Simulation summary

Calculations on the protolytic cleavage of a ligand from WF$_6$ by CH$_3$C(O)OH yielding W(CH$_3$C(O)O)F$_5$ and HF in the gas phase with ωB97X-D3(BJ) yield a new W–O bond length in the first product of 1.84 Å, a W–O Mayer bond order in the first product (new bond) of 1.23, a q_W (Hirshfeld, product 1) of 0.96 e, a new H–F bond length in the second product of 0.93 Å and a MBO of the newly formed H–F bond in product 2 of 0.97.
With B3LYP-D4/C-PCM, we obtain for the second TS of F⁻-induced W–O bond scission in aqueous WO$_2$(OH)-OWO$_2$OH (a molecular model of WO$_3$) (4 further explicit waters, etchant at 1 mol/L, a path on which the metal first binds the new group; at this point: H transfer) a r(W–O_leaving) of 2.263 Å and an imaginary frequency magnitude of 471 cm^-1.
Calculations on the first intermediate in the cleavage of the W–O bond of the WO$_3$ cluster model WO$_2$(OH)-OWO$_2$OH by HF$_2$⁻ in water (6 further explicit waters, etchant at 1 mol/L, a path on which the metal first binds the new group; at this point: with the bond whole and a new group other than water on the metal) with B3LYP-D4/C-PCM yield a r(W–O_leaving) of 1.871 Å, a d(W–F) of the new bond of 1.939 Å and an entering group–reaction centre–leaving group bond angle of 152 deg.
Calculations on the W_Al + O_i defect complex in copper dialuminide in I4/mcm (structure: θ phase, supercell size: 96 sites) with r2SCAN yield a W–O distance in the lowest-energy configuration found of 3.59 Å.